Within r2SCAN on HSE06 geometries, a substitutional B dopant complexed with a substitutional Si dopant in diamond (carbon) (charge 0, spin 1/2, about C3v symmetry, nucleus: C with 4 C at 1.53 to 1.54 Å, 3.71 Å from the atom with the most spin, mean of 3 alike) is found to have a N↑ − N↓ in the atom's Voronoi cell of 0.013 electrons.

A substitutional Al impurity at the Hf site complexed with a substitutional La impurity at the Hf site in m-hafnium oxide (charge -1, spin 1/2, about C1 symmetry, nucleus: Hf with 7 O at 2.06 to 2.21 Å, 3.06 Å from the atom with the most spin) was studied in r2SCAN on HSE06 geometries (remark: this charge is never the stable one), where its N↑ − N↓ in the atom's Voronoi cell equals -0.005 electrons.

A substitutional Zn dopant complexed with a Co interstitial in c-silicon (charge -1, spin 1, about C3v symmetry, nucleus: Si with 4 Si at 2.36 to 2.39 Å and 1 Co at 2.78 Å, 2.78 Å from the atom with the most spin, mean of 3 alike) was studied in DD-PBE0 on HSE06 geometries, where its N↑ − N↓ in the atom's Voronoi cell equals -0.001 electrons.

A substitutional Cu impurity at the Zn site complexed with a substitutional S impurity at the O site in wurtzite zinc oxide (charge +2, spin 1/2, about C1 symmetry, nucleus: Zn with 4 O at 1.91 to 2.03 Å and 1 Cu at 2.59 Å, 2.59 Å from the atom with the most spin) was studied in PBEsol on HSE06 geometries, where its N↑ − N↓ in the atom's Voronoi cell equals 0.011 electrons.